{"compound": "Cd2PaVO6", "space_group": "R3", "method": "r2SCAN meta-GGA", "conduction-band effective mass [mₑ]": 0.94}
{"compound": "NiH6I2", "space_group": "C2/m", "method": "r2SCAN+rVV10", "conduction-band effective mass [mₑ]": 1.30}
{"compound": "RbNa2ScBr6", "space_group": "R3", "method": "r2SCAN+rVV10", "conduction-band effective mass [mₑ]": 20.00}
{"compound": "LiSbO3", "space_group": "Pnna", "method": "r2SCAN meta-GGA", "conduction-band effective mass [mₑ]": 0.44}
{"compound": "VSe2", "space_group": "R3m", "method": "r2SCAN+rVV10", "conduction-band effective mass [mₑ]": 1.30}
{"compound": "Rb2KFeOF5", "space_group": "I4mm", "method": "r2SCAN+U", "conduction-band effective mass [mₑ]": 2.70}
{"compound": "Yb2MgS4 thiospinel", "method": "r2SCAN meta-GGA", "conduction-band effective mass [mₑ]": 8.60}
{"compound": "RbNaOsCl6", "space_group": "C2", "method": "r2SCAN+rVV10", "conduction-band effective mass [mₑ]": 32.00}